According to PBE, the (11-20) ZrTiN2 surface (space group P-6m2) (t_film = 9.1 Å) has a density of states N(E) averaged over approximately E_F ± 0.2 eV of 0.523 states/eV per atom. According to PBE, the (110) rocksalt HfC surface (space group Fm-3m) (t_film = 8.2 Å) has a density of states N(E) averaged over approximately E_F ± 0.2 eV of 0.413 states/eV per atom.